Formula, Space group, System, Method, Remark, Result
filled skutterudite Os4BaSb12, -, r²SCAN geometry, r2SCAN with spin–orbit coupling + Boltzmann transport with a constant relaxation time, the same calculation in r2SCAN missed its lab check on Hall coefficients for a constant mean free path, initial slope dρ_H/dB of the ordinary Hall resistivity at 295 K (negative if electron-like) 26.5 ×10⁻¹⁰ m³/C
Zn4La, Cmcm, "crystal structure from r2SCAN, cell edges c, a, b in order of increasing length", PBEsol + Boltzmann transport with a constant relaxation time, the same calculation in r2SCAN missed its lab check on Hall coefficients for a constant mean free path, ordinary Hall coefficient R0 at 295 K in a weak field parallel to a (negative for electron-like carriers) 3.23 ×10⁻¹⁰ m³/C; ordinary Hall coefficient for B ∥ b and ωcτ ≪ 1 at 295 K (RH < 0 for electrons) -2.19 ×10⁻¹⁰ m³/C; normal Hall coefficient at 295 K in a weak magnetic field parallel to c (negative for n-type conduction) -3.30 ×10⁻¹⁰ m³/C; directionally averaged low-field Hall coefficient R0 at T = 295 K -0.754 ×10⁻¹⁰ m³/C
CuZrGeAs, P4/nmm, r²SCAN geometry, r2SCAN with spin–orbit coupling + Boltzmann transport with a constant relaxation time, the same calculation in r2SCAN missed its lab check on Hall coefficients for a constant mean free path; a component's sign depends on the scattering that is assumed; so anisotropic that a polycrystal's value can lie far from the mean, ordinary Hall coefficient R0 at 295 K in a weak field parallel to a (negative for electron-like carriers) -10.6 ×10⁻¹⁰ m³/C; normal Hall coefficient at 295 K in a weak magnetic field parallel to c (negative for n-type conduction) 4.45 ×10⁻¹⁰ m³/C; directionally averaged low-field Hall coefficient R0 at T = 295 K -5.56 ×10⁻¹⁰ m³/C
CdCoLa4, F-43m, r²SCAN geometry, r2SCAN with spin–orbit coupling + Boltzmann transport with a constant mean free path, the same calculation in r2SCAN missed its lab check, initial slope dρ_H/dB of the ordinary Hall resistivity at 295 K (negative if electron-like) -10.3 ×10⁻¹⁰ m³/C
Cu3AsSe4, I-42m, r2SCAN structure, HSE06 + Boltzmann transport with a constant relaxation time, "the same calculation in r2SCAN missed its lab check on Hall coefficients for a constant mean free path; its Fermi surface is small, so slight doping could change this greatly; a component's sign depends on the scattering that is assumed", ordinary Hall coefficient R0 at 295 K in a weak field parallel to a (negative for electron-like carriers) -239 ×10⁻¹⁰ m³/C; normal Hall coefficient at 295 K in a weak magnetic field parallel to c (negative for n-type conduction) -246 ×10⁻¹⁰ m³/C; directionally averaged low-field Hall coefficient R0 at T = 295 K -242 ×10⁻¹⁰ m³/C
ReTi2B2, P4/mbm, r²SCAN geometry, r2SCAN + Boltzmann transport with a constant mean free path, "this method missed its lab check; a component's sign depends on the scattering that is assumed; the bands' parts of the mean Hall coefficient nearly cancel, so unequal scattering could change even its sign; so anisotropic that a polycrystal's value can lie far from the mean", ordinary Hall coefficient R0 at 295 K in a weak field parallel to a (negative for electron-like carriers) -0.179 ×10⁻¹⁰ m³/C; normal Hall coefficient at 295 K in a weak magnetic field parallel to c (negative for n-type conduction) 3.93 ×10⁻¹⁰ m³/C; directionally averaged low-field Hall coefficient R0 at T = 295 K 1.19 ×10⁻¹⁰ m³/C
211 MAX phase AlTa2C, -, r²SCAN geometry, LAK + Boltzmann transport with a constant mean free path, the same calculation in r2SCAN missed its lab check; so anisotropic that a polycrystal's value can lie far from the mean, ordinary Hall coefficient R0 at 295 K in a weak field parallel to a (negative for electron-like carriers) -4.51 ×10⁻¹⁰ m³/C; normal Hall coefficient at 295 K in a weak magnetic field parallel to c (negative for n-type conduction) -1.45 ×10⁻¹⁰ m³/C; directionally averaged low-field Hall coefficient R0 at T = 295 K -3.49 ×10⁻¹⁰ m³/C
Cs7O, P-6m2, r²SCAN geometry, LAK + Boltzmann transport with a constant relaxation time, the same calculation in r2SCAN missed its lab check on Hall coefficients for a constant mean free path, ordinary Hall coefficient R0 at 295 K in a weak field parallel to a (negative for electron-like carriers) -28.6 ×10⁻¹⁰ m³/C; normal Hall coefficient at 295 K in a weak magnetic field parallel to c (negative for n-type conduction) -9.96 ×10⁻¹⁰ m³/C; directionally averaged low-field Hall coefficient R0 at T = 295 K -22.4 ×10⁻¹⁰ m³/C
alpha-MoSi2, I4/mmm, r²SCAN geometry, LAK + Boltzmann transport with a constant relaxation time, the same calculation in r2SCAN missed its lab check on Hall coefficients for a constant mean free path, ordinary Hall coefficient R0 at 295 K in a weak field parallel to a (negative for electron-like carriers) -10.7 ×10⁻¹⁰ m³/C; normal Hall coefficient at 295 K in a weak magnetic field parallel to c (negative for n-type conduction) 62.4 ×10⁻¹⁰ m³/C; directionally averaged low-field Hall coefficient R0 at T = 295 K 13.6 ×10⁻¹⁰ m³/C
cubic Laves phase Rh2La, -, r²SCAN geometry, r2SCAN + Boltzmann transport with a constant mean free path, this method missed its lab check, initial slope dρ_H/dB of the ordinary Hall resistivity at 295 K (negative if electron-like) 2.38 ×10⁻¹⁰ m³/C
IrGe4, P3_121, r²SCAN geometry, HSE06 + Boltzmann transport with a constant mean free path, the same calculation in r2SCAN missed its lab check; so anisotropic that a polycrystal's value can lie far from the mean, ordinary Hall coefficient R0 at 295 K in a weak field parallel to a (negative for electron-like carriers) 6.89 ×10⁻¹⁰ m³/C; normal Hall coefficient at 295 K in a weak magnetic field parallel to c (negative for n-type conduction) 46.1 ×10⁻¹⁰ m³/C; directionally averaged low-field Hall coefficient R0 at T = 295 K 19.9 ×10⁻¹⁰ m³/C
OsSi, Pm-3m, r²SCAN geometry, PBEsol + Boltzmann transport with a constant mean free path, the same calculation in r2SCAN missed its lab check; the mean Hall coefficient's sign depends on the scattering that is assumed, initial slope dρ_H/dB of the ordinary Hall resistivity at 295 K (negative if electron-like) -1.97 ×10⁻¹⁰ m³/C